Compound & Space group & Case & Method & Remark & Substitutional energy [eV] \\
\hline
Rb₆HgS₄ & P6₃mc, No. 186 & Br substituting for S (Br_S) (8-fold site), on 1 of 16 sublattice sites & r2SCAN+rVV10 & doubtful: it includes the strain energy of another functional's geometry & -0.2 \\
Au₂InAl₃ & P4̄m2, No. 115 & Mg substituting for In (Mg_In), on 1 of 4 sublattice sites & PET-MAD-S 1.6 (machine-learned potential) & - & -0.5 \\
rhombohedral BiAlO3 & R3c & Cr substituting for Al, 1 in 8 & DFT-HSE06 & - & 2.0 \\
MgNiP & P4/nmm, No. 129 & Al substituting for Mg (Al_Mg), on 1 of 16 sublattice sites & PET-MAD-S 1.6 (machine-learned potential) & - & 0.6 \\
Zr₃FeN & Cmcm, No. 63 & Co substituting for Fe (Co_Fe), on 1 of 6 sublattice sites & DFT-r2SCAN & doubtful: the cells may be in different spin or electronic states, so their differences needn't come from the stated change & -1.4 \\
FeNiAu₂ & P4mm, No. 99 & Co substituting for Ni (Co_Ni), on 1 of 8 sublattice sites & DFT-HSE06 & doubtful: it includes the strain energy of another functional's geometry & -0.2 \\
Zr₅Sb₃Se & P6₃/mcm, No. 193 & S substituting for Se (S_Se), on 1 of 4 sublattice sites & rev-vdW-DF2 & doubtful: it includes the strain energy of another functional's geometry & -1.3 \\
La₃GeS₂ & P3̄m1, No. 164 & Bi substituting for Ge (Bi_Ge), on 1 of 4 sublattice sites & DFT-HSE06 & - & -0.3 \\
Cu₄Zn₃ & R3̄, No. 148 & Cd substituting for Zn (Cd_Zn), on 1 of 12 sublattice sites & DFT-HSE06 & - & 0.4 \\
A15 Nb₃Al & - & Mg substituting for Al (Mg_Al), on 1 of 16 sublattice sites & DFT-HSE06 & - & 1.6 \\
LaPbO2Cl & P21/m & Ba substituting for La, 1 in 6 & rMS-RPBEl & doubtful: it includes the strain energy of another functional's geometry & 3.4 \\
Cd2HgSeTe2 & P3m1 & Cl substituting for Se (site 1 of 2), 1 in 6 & rev-vdW-DF2 & doubtful: it includes the strain energy of another functional's geometry & -0.1 \\
CsMgTlCl₆ & P312, No. 149 & S substituting for Cl (S_Cl), on 1 of 18 sublattice sites & DFT-PBEsol & - & 2.7 \\
TaSi4C5 & P3m1 & Ga substituting for Ta, 1 in 4 & PET-OMat-S (machine-learned potential) & - & 0.3 \\
Hf₃Zr₂S₆Se₄ & P3m1, No. 156 & Sc substituting for Zr (Sc_Zr) (next to 6 S), on 1 of 6 sublattice sites & DFT-PBEsol & doubtful: it includes the strain energy of another functional's geometry & 0.4 \\
NiO & R-3m & Mn substituting for Ni, 1 in 14 & DFT-r2SCAN & - & -1.5 \\
Y₂Sc₃AlN₆ & C2, No. 5 & Hf substituting for Sc (Hf_Sc) (site 2 of 3), on 1 of 9 sublattice sites & DFT-r2SCAN & doubtful & -0.1 \\
SrCaSn₂O₆ & Pmn2₁, No. 31 & Na substituting for Ca (Na_Ca), on 1 of 4 sublattice sites & r2SCAN+rVV10 & doubtful: it includes the strain energy of another functional's geometry & 5.4 \\
Ga₂AlAs₃ & Cc, No. 9 & Sn substituting for As (Sn_As) (site 3 of 3), on 1 of 24 sublattice sites & MS-PBEl & doubtful: it includes the strain energy of another functional's geometry & 1.9 \\
cubic inverse perovskite Ca₃GeO & - & Cu substituting for Ca (Cu_Ca), on 1 of 21 sublattice sites & AM05 & doubtful: it includes the strain energy of another functional's geometry & 3.0 \\
ZrF₄ & I4₁/amd, No. 141 & Sb substituting for Zr (Sb_Zr), on 1 of 8 sublattice sites & DFT-r2SCAN & - & 9.2 \\
Ir₃RhAl₄ & I4/mmm, No. 139 & Pb substituting for Al (Pb_Al), on 1 of 16 sublattice sites & SG4 & doubtful: it includes the strain energy of another functional's geometry & 4.4 \\
Zr₅Pb₃Se & P6₃/mcm, No. 193 & Te substituting for Se (Te_Se), on 1 of 4 sublattice sites & MS1 & doubtful: it includes the strain energy of another functional's geometry & 1.5 \\
Y₃PdAg₂ & P4/mmm, No. 123 & Pt substituting for Pd (Pt_Pd), on 1 of 4 sublattice sites & r2SCAN+rVV10 & - & -0.9 \\
Bi-I & - & substitutional Cd atom (Cd_Bi), on 1 of 32 sublattice sites & DFT-HSE06 & doubtful & 0.8 \\
La3Sc2Ge3 & P63/mcm & Hf substituting for Sc, 1 in 8 & DFT-PBEsol & - & 0.6 \\
MAX-phase Mo₂GaC & - & Na substituting for Mo (Na_Mo), on 1 of 16 sublattice sites & DFT-PBEsol & - & 1.6 \\
Sc4Co3Zn & P4/mmm & Ag substituting for Zn, 1 in 4 & SOGGA & doubtful: it includes the strain energy of another functional's geometry & 0.0 \\
Mn₂Ir₂Co₂GaSi & P4̄m2, No. 115 & Cu substituting for Ga (Cu_Ga), on 1 of 4 sublattice sites & DFT-r2SCAN & - & 1.7 \\
Sr₂Rh₄CuSb₃ & C222, No. 21 & Pt substituting for Rh (Pt_Rh) (site 1 of 3), on 1 of 12 sublattice sites & DFT-r2SCAN & - & 0.1 \\
Ba₂Pt₅Ga₄ & Fmmm, No. 69 & Al substituting for Ga (Al_Ga), on 1 of 12 sublattice sites & PET-OMAD-S (machine-learned potential) & - & -0.3 \\
SrRu2O6 & P-31m & P substituting for O, 1 in 18 & DFT (LDA) & doubtful: it includes the strain energy of another functional's geometry & 2.7 \\